Calculated properties

a (100)-oriented tetragonal Ir3CuZn4 surface (I4/mmm) (t_film = 8.4 Å) was studied in SG4, where its workfunction equals 4.70 eV.

The point defect V_Rh[0] (4-fold site) in tetragonal La2Rh3AuGa4 (P-4m2) (pure-element reservoirs, 30-atom supercell) was studied in WC (remark: doubtful: it includes the strain energy of another functional's geometry), where its ΔEf equals 1.16 eV.

Mg14GaSn (P-6m2) was studied in PBEsol, where its density of states within about 0.4 eV of the Fermi energy equals 0.418 states/eV per atom.

Within r2SCAN, Zn3Cd3SnGe5As12 (P1) is found to have an average volume per atom of 24.3 Å³/atom.

Within r2SCAN+SOC, the point defect Ta_Ca in orthorhombic CaCu2O3 (Pmmn) (1 out of 8) is found to have a density of states within about 0.4 eV of the Fermi energy of 0.334 states/eV per atom.

Within HSE06, the point defect Al_Ga (site 3 of 3) in tetragonal InGa5Sb6 (P-4m2) (1 out of 10) (remark: doubtful: it includes the strain energy of another functional's geometry) is found to have a substitution energy E_sub of -0.06 eV.

a (10-10)-oriented hexagonal Sc2ZrO surface (P63/mmc) (t_film = 8.2 Å) was studied in r2SCAN, where its density of states within about 0.2 eV of the Fermi energy equals 1.095 states/eV per atom.

Measurements on Gd2Cl3 (C2/m) find a band gap of 0.85 eV (electrical measurements). Measurements on Gd2Cl3 (phase not stated) find an ordered moment of 5.5 μB (single crystal, for Gd, Gd1 site (octahedra bases), not saturated at 14.5 K, neutron diffraction). monoclinic gadolinium sesquichloride (Gd2Cl3) (C2/m) was studied in HSE06+SOC (remark: doubtful), where its calculated width of the largest electronic gap close to EF equals 0.927 eV, its calculated energy separation between the highest filled and lowest empty states equals 0.927 eV, its largest local magnetic moment (spin contribution) equals 6.844 μB and its maximum absolute local orbital moment equals 0.009 μB.

Within MACE-MPA-0+D3(BJ) (machine-learned potential), the point defect Te_Sb (site 3 of 3) in trigonal In2Al4As3Sb3 (P3m1) (1 out of 12) is found to have a substitution energy E_sub of -0.47 eV.

A two-dimensional (2D) nanosheet of rhombohedral Sn2PtS6 (R-3) (1 monolayer) was studied in rev-vdW-DF2, where its VBM depth below vacuum equals 6.88 eV.

a (100)-oriented tetragonal Sc2NbSi2 surface (P4/mbm) (t_film = 13.7 Å) was studied in r2SCAN, where its calculated band gap equals 0.00 eV.

Within HSE06, monoclinic TiPtSO3 (Cm) (remark: doubtful: it includes the strain energy of another functional's geometry) is found to have a formation enthalpy of -1.39 eV atom⁻¹.